compound; symmetry; system; method; result
MgTiPt2; Fm-3m; (331) surface; GGA-PBEsol; surface energy σ 1.49 J m-2
hexagonal Zr5ZnGe3; P6_3/mcm; -; DFT-LDA; "G 80 GPa; elastic modulus 202 GPa"
tetragonal CaB2C2; I4/mcm; -; HSE; calculated bandgap energy 0.98 eV
Hf3Pd5In; P4/nmm; -; r²SCAN; "theoretical density 12.41 g cm⁻³; energy relative to the most stable decomposition products 51 meV/atom; E_coh 5.39 eV per atom; DOS at EF 0.64 per eV per atom"
triclinic MgHg2Cd8ReS12; P1; -; r2SCAN+rVV10; bulk modulus B 57 GPa
Os2B3; P-6m2; -; r²SCAN; "G 221 GPa; elastic modulus 550 GPa"
orthorhombic Cs2NaGdHF5; Amm2; site: Gd1; r2SCAN+U ΔSCF; Stokes shift of the Ce³⁺ emission 0.32 eV
Ba2SnAs4; I-42d; -; r²SCAN; average volume per atom 32.3 Å^3/atom
orthorhombic Ba2Si; Pnma; -; GGA-PBEsol; bulk modulus B 25 GPa
orthorhombic KMnO4; Pnma; -; r2SCAN+U; "G 7 GPa; elastic modulus 19 GPa"
tetragonal Lu6Mg5Ge5O24; I-42d; -; r²SCAN; average volume per atom 11.4 Å^3/atom
hexagonal Nb4CN3; P-6m2; dilute-limit Cu incorporation; r²SCAN; "Cu solution enthalpy 2.43 eV; Cu solution enthalpy at saturation 2.43 eV; volume change per Cu solute atom -1.5 Å³; enthalpy of solution at saturation relative to that from the pure element 0.00 eV"